According to transition-state theory on ωB97M-V//r²SCAN+rVV10, the reaction C5H7O2* + H2 → Hacac + H* at a full inhibitor layer of acetylacetone (enol) (bound by Hacac + NH2* → C5H7O2* + NH3; 3.4 per nm²) on a-Si3N4 surface bearing 4.3 NH2 groups and 4.3 NH groups per nm² (10 Pa gas pressure, 1.16 nm² cell) (remark: r2SCAN+rVV10 missed its lab check on layers' densities and losses; a higher saddle may lie on the way; its edge-sharing tetrahedra may be unusually reactive; one patch of a glass that a learned potential made; the slab has a lower form) has a Arrhenius activation energy of the reaction from the adsorbed state (250 °C) of 2.28 eV, a log10 of the rate constant of the reaction from the adsorbed state in s⁻¹ (250 °C) of -11.5, a log10 of the reverse rate constant in s⁻¹ (250 °C) of -6.1 and a log10 of the reaction probability per collision (250 °C) of -24.4.
According to transition-state theory on optB88-vdW//r²SCAN+rVV10, the reaction Mo(PhEt)2 → C16H19Mo* + H* (by C-H scission; Mo(PhEt)2 = bis(ethylbenzene)molybdenum) at a full inhibitor layer of acetic acid (bound by AcOH → C2H3O2* + ½ H2; 7.4 per nm²), less one molecule per cell, on bare (110) face of tungsten (10 Pa gas pressure, 1.48 nm² cell) (remark: not checked against measurements; an unconfirmed saddle; with estimated vibrations) has a Arrhenius activation energy of the reaction from the adsorbed state (250 °C) of 1.90 eV, a log10 of the rate constant of the reaction from the adsorbed state in s⁻¹ (250 °C) of -6.7, a log10 of the reverse rate constant in s⁻¹ (250 °C) of 8.9 and a log10 of the reaction probability per collision (250 °C) of -18.6.
According to transition-state theory on HSE06-D3(BJ)//r²SCAN+rVV10, the reaction Ru(dmbd)(CO)3 → Ru(dmbd)(CO)2* + CO (Ru(dmbd)(CO)3 = tricarbonyl(2,3-dimethylbutadiene)ruthenium) on OH-terminated amorphous TiO2 (4.1 OH nm⁻²) (10 Pa gas pressure, 1.46 nm² cell) (remark: r2SCAN+rVV10 missed its lab check on sticking probabilities; one patch of a glass that a learned potential made; with estimated vibrations) has a Arrhenius activation energy of the reaction from the adsorbed state (250 °C) of 1.85 eV, a log10 of the rate constant of the reaction from the adsorbed state in s⁻¹ (250 °C) of -4.6, a log10 of the reverse rate constant in s⁻¹ (250 °C) of 7.6 and a log10 of the reaction probability per collision (250 °C) of -12.3.
According to transition-state theory on optB88-vdW//r²SCAN+rVV10, the reaction O-H* + WF6 → O-WF5* + HF at a full inhibitor layer of bis(dimethylamino)dimethylsilane (bound by SiMe2(NMe2)2 + H* → SiC4H12N* + C2H7N; 2.1 per nm²) on OH-terminated amorphous SiO2 (4.1 OH nm⁻²) (10 Pa gas pressure, 1.45 nm² cell) (remark: not checked against measurements; one patch of a glass that a learned potential made; the slab has a lower form; with estimated vibrations) has a Arrhenius activation energy of the reaction from the adsorbed state (400 °C) of 1.29 eV, a log10 of the rate constant of the reaction from the adsorbed state in s⁻¹ (400 °C) of 0.9, a log10 of the reverse rate constant in s⁻¹ (400 °C) of 7.3 and a log10 of the reaction probability per collision (400 °C) of -11.4.
According to transition-state theory on r²SCAN+rVV10, the reaction [C6H4N3]* + Ru(tmm)(CO)3 → [C6H4N3]Ru(tmm)(CO)2* + CO (Ru(tmm)(CO)3 = tricarbonyl(trimethylenemethane)ruthenium) at a full inhibitor layer of benzotriazole (bound by benzotriazole → C6H4N3* + ½ H2; 4.7 per nm²), less one molecule per cell, on bare Cu(111) (1.48 nm² cell, gas at 10 Pa) (remark: not checked against measurements; with estimated vibrations) has a Arrhenius activation energy of the reaction from the adsorbed state (250 °C) of 1.90 eV, a log10 of the prefactor of the reaction from the adsorbed state in s⁻¹ (250 °C) of 13.0, a log10 of the rate constant of the reaction from the adsorbed state in s⁻¹ (250 °C) of -5.2, a log10 of the reverse rate constant in s⁻¹ (250 °C) of 1.5, a Arrhenius activation energy of desorption of the gaseous product (250 °C) of 1.01 eV and a log10 of the prefactor of desorption of the gaseous product in s⁻¹ (250 °C) of 14.0.
At the transition-state theory on r²SCAN+rVV10 level, the reaction O-H* + HfCp2Me2 → O-Hf(C5H5)2Me* + CH4 (HfCp2Me2 = bis(cyclopentadienyl)dimethylhafnium) at a full inhibitor layer of trimethoxy(propyl)silane (bound by Si(nPr)(OMe)3 + H* → SiC5H13O2* + CH4O; 2.5 per nm²), less one molecule per cell, on OH-terminated amorphous HfO2 (6.7 OH nm⁻²) (10 Pa gas pressure, 1.19 nm² cell) (remark: not checked against measurements; one patch of a glass that a learned potential made; with estimated vibrations) shows a Arrhenius activation energy of the reaction from the adsorbed state (250 °C) of 1.37 eV, a log10 of the prefactor of the reaction from the adsorbed state in s⁻¹ (250 °C) of 11.5, a log10 of the rate constant of the reaction from the adsorbed state in s⁻¹ (250 °C) of -1.7, a log10 of the reverse rate constant in s⁻¹ (250 °C) of -8.6 and a log10 of the reaction probability per collision (250 °C) of -10.6.
According to transition-state theory on rev-vdW-DF2//r²SCAN+rVV10, the reaction O-H* + BuCN → O-(BuCN·H)* (BuCN = pentanenitrile) on OH-terminated amorphous Al2O3 (7.2 OH nm⁻²) (10 Pa gas pressure, 1.11 nm² cell) (remark: this method missed its lab check on sticking probabilities; a higher saddle may lie on the way; one patch of a glass that a learned potential made; the slab has a lower form) has a Arrhenius activation energy of the reaction from the adsorbed state (250 °C) of 1.15 eV, a log10 of the rate constant of the reaction from the adsorbed state in s⁻¹ (250 °C) of 0.6, a log10 of the reverse rate constant in s⁻¹ (250 °C) of 5.8 and a log10 of the forward rate per site in s⁻¹, ignoring the reverse reaction (250 °C) of -3.5.
At the transition-state theory on r²SCAN+rVV10 level, the reaction AcOH → OAc* + H* (by O-H scission; AcOH = acetic acid) on bare (0001) face of ruthenium (10 Pa gas pressure, 1.01 nm² cell) (remark: this method missed its lab check on sticking probabilities; with estimated vibrations) shows a Arrhenius activation energy of the reaction from the adsorbed state (250 °C) of 0.24 eV, a log10 of the prefactor of the reaction from the adsorbed state in s⁻¹ (250 °C) of 12.8, a log10 of the rate constant of the reaction from the adsorbed state in s⁻¹ (250 °C) of 10.6, a log10 of the reverse rate constant in s⁻¹ (250 °C) of 0.3 and a log10 of the reaction probability per collision (250 °C) of 0.0.
According to transition-state theory on optB88-vdW//r²SCAN+rVV10, the reaction Si-H* + SiCl4 → Si-Cl* + SiHCl3 on H-terminated Si(100)-(2×1), one H per surface dimer atom (10 Pa gas pressure, 1.18 nm² cell) (remark: r2SCAN+rVV10 missed its lab check on sticking probabilities) has a Arrhenius activation energy of the reaction from the adsorbed state (250 °C) of 1.55 eV, a log10 of the rate constant of the reaction from the adsorbed state in s⁻¹ (250 °C) of -2.9, a log10 of the reverse rate constant in s⁻¹ (250 °C) of -4.3 and a log10 of the reaction probability per collision (250 °C) of -15.5.
According to transition-state theory on r²SCAN+rVV10, the reaction O-H* + HfI4 → O-HfI3* + HI on O-terminated TiN(111) with 1 ML O on the sites of the next N layer and H on 1/3 of the O atoms (10 Pa gas pressure, 0.93 nm² cell) (remark: this method missed its lab check on sticking probabilities) has a Arrhenius activation energy of the reaction from the adsorbed state (250 °C) of 0.58 eV, a log10 of the prefactor of the reaction from the adsorbed state in s⁻¹ (250 °C) of 12.2, a log10 of the rate constant of the reaction from the adsorbed state in s⁻¹ (250 °C) of 6.7, a log10 of the reverse rate constant in s⁻¹ (250 °C) of 8.1 and a log10 of the reaction probability per collision (250 °C) of 0.0.
According to transition-state theory on optB88-vdW//r²SCAN+rVV10, the reaction AcOH → OAc* + H* (by O-H scission, with further changes of bonds; AcOH = acetic acid) on clean C54-TiSi2(001) surface (10 Pa gas pressure, 1.57 nm² cell) (remark: r2SCAN+rVV10 missed its lab check on sticking probabilities; includes a rearrangement of the surface; its electronic state is in doubt; other bonds change too; the slab has a lower form) has a Arrhenius activation energy of the reaction from the adsorbed state (250 °C) of 0.69 eV and a log10 of the rate constant of the reaction from the adsorbed state in s⁻¹ (250 °C) of 6.4.
At the transition-state theory on HSE06-D3(BJ)//r²SCAN+rVV10 level, the reaction O-H* + Hf(OtBu)4 → O-Hf(OtBu)3* + tBuOH (Hf(OtBu)4 = tetrakis(tert-butoxo)hafnium) on hydroxylated monoclinic ZrO2(-111) with 4.5 bridging OH nm⁻² (10 Pa gas pressure, 1.33 nm² cell) (remark: r2SCAN+rVV10 missed its lab check on sticking probabilities; includes a rearrangement of the surface) shows a Arrhenius activation energy of the reaction from the adsorbed state (250 °C) of 0.46 eV and a log10 of the rate constant of the reaction from the adsorbed state in s⁻¹ (250 °C) of 9.1.